{"formula": "hafnium titanate (HfTiO4)", "sg": "P2_1/m", "case": "(010) surface plane, 3.6 Å thick film", "xc": "GGA-PBEsol", "ionisation energy [eV]": 7.8}
{"formula": "WMoSi4", "sg": "Imma", "xc": "SevenNet-0 (machine-learned potential)", "remark": "without LO-TO splitting", "highest Γ-point phonon frequency [cm^-1]": 359}